First-principles data

formula, case, functional, remark, (+2/0) charge transition level above the a-Al₂O₃ VBM [eV]
O vacancy near the amorphous Al₂O₃/amorphous SiO₂ interface, "a-Al₂O₃ side of interface 1, d = 1.2 Å", HSE, one site in one model; a nearby site is lower; a lower state of another sort isn't counted; includes a wider rearrangement of the stack; a lower structure may be missing; this method missed its lab check, 3.61